ωB97M-V//ωB97X-D3(BJ) run on process ReOF5(g) + e⁻ → ReOF4(g) + F⁺(g) + 2e⁻ (remark: not checked against measurements) finished: thermodynamic threshold energy at 0 K = 20.01 eV
RPBE//rev-vdW-DF2 run on Al(C2H5)3F* → Al(C2H5)2F* + C2H5* on Al/Ir-terminated IrAl(110) (remark: this method puts whole depositions too far uphill; a bond is so stretched that an adsorbate may be little more than its pieces) finished: ΔE of reaction with adsorbates at infinite separation = -1.10 eV
harmonic transition-state theory on RPBE//rev-vdW-DF2 run on splitting of chemisorbed or physisorbed C2H5 into CH3* + CH2* on aluminum-terminated θ-CuAl2(001) finished: log10(k1/s⁻¹), forward step, T = 200 °C = -6.0, log10(k1/s⁻¹), forward step, T = 300 °C = -2.6, log10(k1/s⁻¹), forward step, T = 400 °C = -0.3, 300 °C reverse rate constant per site at unit coverages, log10(k/s⁻¹) = -6.9
DFT-HSE06 run on F_ad on free-standing monolayer PdS2 (pentagonal) (remark: such sites, shapes and spins missed their lab check) finished: net magnetic moment from spin at q = +1 = 0.0 Bohr magnetons, nearest-neighbor F–S distance in charge state +1 = 1.60 angstrom, Δz of F above the outermost atomic plane (q = +1) = 1.35 angstrom, F Bader charge, charge state +1 = -0.67 e, net magnetic moment from spin at q = 0 = 1 Bohr magnetons, nearest-neighbor F–S distance in charge state 0 = 1.72 angstrom
ωB97M-V//ωB97X-D3(BJ) run on fragmentation of gas-phase FeCl2(CO)3⁺ to CO⁺ and neutral FeCl2(CO)2 (remark: not checked against measurements; a ground state's spin is unsure) finished: dissociation energy at 0 K = 5.51 eV
DFT-HSE06 run on monoclinic HfO2 (P21/c), Os on Hf's site, net spin 3 μB at charge +1 and 2 μB at charge 0 (remark: the host also self-traps holes; such values missed their lab check) finished: luminescence band width at 0 K for capture of a hole by the defect with charge 0 = 0.50 eV
B3LYP-D4/C-PCM run on the third transition state in the aqueous cleavage of the Hf-O bond of HfF3-OSi(OH)3 (a cluster model of a silicate of Hf) by HF, 3 further explicit waters, etchant at 1 mol/L, a path on which the metal first binds the new group; at this point: H transfer finished: distance between the central Hf and the leaving O = 2.200 angstrom, imaginary frequency (absolute value) = 527 cm^-1
r²SCAN+rVV10 run on bare Mo(110), reaction Hf(NMe2)4 → Hf(NMe2)3* + NMe2* (Hf(NMe2)4 = tetrakis(dimethylamido)hafnium) at a full inhibitor layer of ethanol (bound by EtOH → C2H5O* + ½ H2; 5.9 per nm²), 1.54 nm² cell finished: Bader partial charge on the reacting Mo atom in the transition-state structure = 0.59 e, Bader partial charge on the reacting Hf atom in the transition-state structure = 2.29 e, Bader partial charge on the reacting N atom in the transition-state structure = -1.17 e
ωB97X-D3(BJ) run on product complex of the gas-phase ligand exchange SiH2Cl2 + Al(N(CH3)2)3 → SiHCl2N(CH3)2 + AlH(N(CH3)2)2, singlet finished: Al–H distance (bond formed in the reaction) = 1.59 angstrom, Al–H Mayer BO (bond made in the reaction) = 1.01
transition-state theory on RPBE//r²SCAN+rVV10 run on Ge(100)-(2×1), with one SH and one H on each dimer, and every SH on the same side of the row, reaction S-H* + MoO2Cl2 → S-MoO2Cl* + HCl (first ligand exchange), 1.28 nm² cell (remark: r2SCAN+rVV10 missed its lab check on barriers) finished: log₁₀ of the rate of crossing the barrier from the gas, per free site, in s⁻¹, at p = 1 Torr and T = 100 °C = -15.6, log₁₀ of the rate of crossing the barrier from the gas, per free site, in s⁻¹, at p = 1 Torr and T = 200 °C = -12.4, log₁₀ of the rate of crossing the barrier from the gas, per free site, in s⁻¹, at p = 1 Torr and T = 300 °C = -10.3, log₁₀ of the rate of crossing the barrier from the gas, per free site, in s⁻¹, at p = 1 Torr and T = 400 °C = -8.7
DFT-r2SCAN run on Rh (Fm-3m), interstitial C paired with Al substituting for Rh, 108-site supercell, 2.17 Å apart, sharing 4 host neighbours, C beside 5 Rh finished: minimum C-Rh distance = 1.93 angstrom
rev-vdW-DF2 run on sublimation of solid W2Cl10 to gaseous W2Cl10, molecular crystal, space group P-1, 1 formula unit per primitive cell, hypothetical packing copied from the Mo analogue (remark: this method missed its lab check on differences between like compounds; the crystal's electronic state is unsure; this functional's sublimation energies depend on the pseudopotentials) finished: electronic sublimation energy (no vibrational corrections) = 135.6 kJ mol⁻¹, enthalpy change on sublimation at 298 K = 130.7 kJ mol⁻¹, crystal dissociation energy into unrelaxed monomers = 136.9 kJ mol⁻¹, ΔE_intra (crystal conformation → relaxed gas-phase conformation) = -1.3 kJ mol⁻¹
PBE0-D3(BJ)//ωB97X-D3(BJ) run on dissociative electron ionisation of an isolated SiH3(OCH2CF3) molecule into SiH3⁺, neutral OCH2CF3 and 2 outgoing electrons (remark: not checked against measurements) finished: thermodynamic threshold energy at 0 K = 12.69 eV
a collision-limit estimate on ωB97M-V//PBE0-D3(BJ) run on gas-phase reaction Pt(CO)4 → Pt(CO)3 + CO (remark: not checked against measurements; at the collision or kT/h limit) finished: log10 of an upper bound on the high-pressure rate constant in s⁻¹ at 300 °C = 13.1, log10 of an upper bound on the high-pressure rate constant in s⁻¹ at 400 °C = 13.1
PBEsol ΔSCF on r²SCAN+rVV10 geometries run on gaseous tricarbonyl(nitrosyl)cobalt (Co(CO)3(NO)), Co atom (bonded to N and 3 C), isolated molecule (remark: less sure for a transition metal in a compound) finished: core-level Co 2p3/2 binding-energy shift (relative to Co bonded to 7 C in gaseous CoCp(CO)2) = 1.26 eV
PBE0-D3(BJ)//ωB97X-D3(BJ) run on gaseous Mo(NtBu)2Br, name: bromobis(tert-butylimido)molybdenum (remark: not checked against measurements) finished: ionization energy without geometry relaxation = 7.65 eV, IE_ad = 7.16 eV, EA_v = 1.32 eV, adiabatic electron affinity (AEA) = 1.53 eV, first VDE of the corresponding monoanion = 1.55 eV
scalar-relativistic r²SCAN run on neutral Ne atom interacting with a neutral Lu atom in vacuum, lowest electronic state found, spin-unrestricted finished: net number of unpaired electrons at 1.4 Å = 1, net number of unpaired electrons at 1.5 Å = 1, net number of unpaired electrons at 1.6 Å = 1, net number of unpaired electrons at 1.8 Å = 1, net number of unpaired electrons at 2 Å = 1, net number of unpaired electrons at 2.2 Å = 1
transition-state theory on r²SCAN+rVV10 run on bare Cu(111) surface, tetrakis(ethylmethylamido)hafnium adsorbed on a full inhibitor layer of acetic acid (bound by AcOH → C2H3O2* + ½ H2; 6.7 per nm²), less one molecule per cell,, 1.48 nm² cell, gas at 10 Pa (remark: not checked against measurements; with estimated vibrations) finished: log₁₀ of the equilibrium fractional surface coverage of the undissociated molecule at 250 °C, reactions excluded = -9.9
rev-vdW-DF2//r²SCAN+rVV10 run on bare Al(110) following nitrogen adsorption, 13.3 × 10¹⁴ cm⁻² N added, 0.90 nm² cell (remark: a rebuilt layer, which a real surface needn't reach; r2SCAN+rVV10 missed its lab check on level shifts) finished: work function (WF) = 3.49 eV, change in work function from the unmodified surface = -0.77 eV
DD-PBE0 run on a-InGaZnO (In:Ga:Zn = 1:3:2) with one O atom replaced by N, at an O site originally bonded to Ga at 1.84 Å, Zn at 1.89 Å, In at 2.16 Å, Fermi level at the conduction band minimum, against ½N2 and ½O2 (remark: a learned potential made the glass; not checked against measurements, and a related check on crystals missed; one site in one model; may include the glass's own relaxation) finished: E_f (q = +1) = 6.47 eV, E_f (q = -1) = 3.29 eV
PBE0-D3(BJ)//ωB97X-D3(BJ) run on gas-phase dissociative electron attachment e⁻ + n-C3F7 → C3F6⁻ + F, parent molecule: heptafluoropropyl radical (remark: not checked against measurements) finished: thermodynamic threshold energy at 0 K = 2.26 eV
rev-vdW-DF2 run on CO adsorbed on clean cubic TaN(100) (distorted), coverage 0.65 per nm², intact (remark: the thin slab distorts; the surface is metastable, as it has a lower form; at best metastable, as a reacted form is lower in r2SCAN+rVV10; a bond of the surface opens) finished: shortest interfacial C-N bond, adsorbate C to substrate N = 1.20 angstrom
harmonic transition-state theory on r²SCAN+rVV10//rev-vdW-DF2 run on HN(CH3)2* -> N(CH3)2* + H* on PtSi(011) with Si termination, in the b < a < c setting (remark: the same calculation in rev-vdW-DF2 missed its lab check on barriers) finished: log10(k1/s⁻¹), forward step, T = 200 °C = 4.6, log10(k1/s⁻¹), forward step, T = 300 °C = 6.1, log10(k1/s⁻¹), forward step, T = 400 °C = 7.2, 300 °C reverse rate constant per site at unit coverages, log10(k/s⁻¹) = -0.3, reactive sticking coefficient at 300 °C (log10) = 0.0
r²SCAN ΔSCF run on non-crystalline In–Ga–Zn oxide with [In]:[Ga]:[Zn] = 4:1:1, O atom (of a hydroxyl; neighbours In at 2.12 Å (which has 6 O), Zn at 2.13 Å (5 O), In at 2.31 Å (6 O); H at 0.973 Å; 0.97 Å from the defect) at interstitial H (charge -1; as a hydroxyl; nearest metals In at 2.5 Å, Zn at 2.6 Å, In at 2.7 Å, In at 2.7 Å and In at 3.0 Å) (remark: a learned potential made the glass; it may ionize in a larger cell; metals trap two of the electrons, and in HSE06 such forms are almost never as stable as charge +1; without the cell's charged background, about 0.2 eV higher per unit of positive charge) finished: O 1s binding energy relative to the average for oxygen in the defect-free film = 0.94 eV